Calculated properties

Crystal & Symmetry & Method & Remark & Photon energy hν at the 1 per micron onset of direct absorption [eV] & Computed onset–gap separation (E$_{onset}$ − E$_{gap}$) [eV] & Photon energy hν at the 10 per micron onset of direct absorption [eV] & Optical absorption coefficient for vertical transitions at a wavelength of 589 nm [per μm] & Ideal solar cell efficiency for a 0.5 μm thick absorber with direct absorption only [%] \\
\hline
Si$_{3}$PH$_{9}$ & P2$_{1}$/c & r2SCAN+rVV10 shifted to the HSE06 gap & - & 5.21 & 0.12 & 5.33 & 0.00 & 0.0 \\
Na$_{4}$TlF$_{5}$ & C2/m & r2SCAN shifted to the HSE06 gap & - & 3.98 & 0.00 & 3.98 & 0.00 & 0.0 \\
Rb3SmDy2S6 & C2/m & r2SCAN+rVV10 shifted to the HSE06 gap & 4f levels left out & 3.79 & 0.62 & 3.87 & 0.00 & 0.3 \\
LiSrNpO5 & C2/c & r2SCAN shifted to the HSE06 gap & - & 3.47 & 0.41 & 4.11 & 0.00 & 1.5 \\
Rb$_{2}$KGaCl$_{6}$ & P$\bar{3}$m1 & r2SCAN+rVV10 shifted to the HSE06 gap & - & 5.07 & 0.29 & 5.82 & 0.00 & 0.0 \\
LTO lanthanum cuprate & - & r2SCAN shifted to the HSE06 gap & - & 3.48 & 0.20 & 3.60 & 0.00 & 1.3 \\
Mg$_{2}$ZrO$_{4}$ & C2/m & r2SCAN shifted to the HSE06 gap & - & 6.07 & 0.51 & 6.42 & 0.00 & 0.0 \\
SrYO(BO3) & Pnma & r2SCAN shifted to the HSE06 gap & - & 6.23 & 0.32 & 7.45 & 0.00 & 0.0 \\
NH$_{4}$ZnBr$_{3}$ & P1 & r2SCAN+rVV10 shifted to the HSE06 gap & - & 4.88 & 0.17 & 5.60 & 0.00 & 0.0 \\
corundum-type thulium(III) sulfide & - & r2SCAN shifted to the HSE06 gap & 4f levels left out & 3.79 & 0.31 & 3.92 & 0.00 & 0.2 \\
C$_{10}$H$_{7}$NS & P$\bar{1}$ & r2SCAN+rVV10 shifted to the HSE06 gap & - & 4.13 & 0.09 & 4.23 & 0.00 & 0.0 \\
MgCd(NO$_{2}$)$_{4}$·2H$_{2}$O & C2/c & r2SCAN shifted to the HSE06 gap & - & 4.66 & 0.13 & 6.37 & 0.00 & 0.0 \\
CaMg(TeO$_{3}$)$_{2}$ & C2/c & r2SCAN shifted to the HSE06 gap & - & 4.57 & 0.16 & 4.71 & 0.00 & 0.0 \\
PTO & Cc & r2SCAN shifted to the HSE06 gap & - & 3.69 & 0.08 & 3.98 & 0.00 & 0.6 \\
Na2In(CO3)(PO4) & P21/m & r2SCAN shifted to the HSE06 gap & - & 6.23 & 1.32 & 7.37 & 0.00 & 0.0 \\
CdH$_{2}$SeBr$_{2}$ & Cmc2$_{1}$ & r2SCAN+rVV10 shifted to the HSE06 gap & - & 4.09 & 0.16 & 4.85 & 0.00 & 0.0 \\
Bi2O3 & Pbcn & r2SCAN+rVV10 shifted to the HSE06 gap & - & 3.81 & 0.43 & 3.97 & 0.00 & 0.2 \\
CdZnF$_{4}$ & I4$_{1}$/a & r2SCAN shifted to the HSE06 gap & - & 6.06 & 0.18 & 6.77 & 0.00 & 0.0 \\
RbKFeBr4 & P-1 & r2SCAN+U+rVV10 shifted to the HSE06 gap & - & 3.86 & 0.25 & 4.92 & 0.00 & 0.2 \\
Li2PdP2O7 & Imma & r2SCAN shifted to the HSE06 gap & - & 5.51 & 2.55 & 5.66 & 0.00 & 0.2 \\
PrNdO$_{2}$S & P3m1 & r2SCAN shifted to the HSE06 gap & 4f levels left out & 4.75 & 0.82 & 5.07 & 0.00 & 0.0 \\
BaAu$_{2}$F$_{8}$ & I422 & r2SCAN shifted to the HSE06 gap & - & 5.03 & 0.50 & 6.69 & 0.00 & 0.0 \\
C7H12N2O6 & P21 & r2SCAN+rVV10 shifted to the HSE06 gap & - & 4.17 & 0.28 & 4.23 & 0.00 & 0.0 \\
NaPb$_{2}$InCl$_{6}$ & R3 & r2SCAN+rVV10 shifted to the HSE06 gap & - & 3.46 & 0.04 & 3.58 & 0.00 & 1.4 \\
C$_{2}$H$_{14}$N$_{2}$Nd$_{2}$O$_{16}$S$_{4}$ & P2$_{1}$/c & r2SCAN+rVV10 shifted to the HSE06 gap & 4f levels left out & 6.45 & 0.05 & 6.97 & 0.00 & 0.0 \\
Na$_{3}$CuSe$_{2}$ & R$\bar{3}$c & r2SCAN+rVV10 shifted to the HSE06 gap & - & 3.92 & 1.03 & 4.23 & 0.00 & 0.2 \\
Cs$_{2}$Li$_{2}$PbBr$_{6}$ & C2/m & r2SCAN+rVV10 shifted to the HSE06 gap & - & 4.67 & 0.26 & 4.81 & 0.00 & 0.0 \\
Sr$_{3}$YbIrO$_{6}$ & R$\bar{3}$c & r2SCAN shifted to the HSE06 gap & - & 2.95 & 0.02 & 3.19 & 0.00 & 5.2 \\
CaTbInBr6 & P-31c & r2SCAN+rVV10 shifted to the HSE06 gap & 4f levels left out & 4.02 & 0.26 & 4.21 & 0.00 & 0.0 \\
SrGaH$_{4}$I & C2/m & r2SCAN shifted to the HSE06 gap & - & 4.73 & 0.12 & 5.19 & 0.00 & 0.0 \\
TlRhF4 & C2/c & r2SCAN shifted to the HSE06 gap & - & 2.77 & 0.15 & 3.38 & 0.00 & 7.0 \\
θ-aluminum oxide & - & r2SCAN shifted to the HSE06 gap & - & 6.94 & 0.37 & 7.83 & 0.00 & 0.0 \\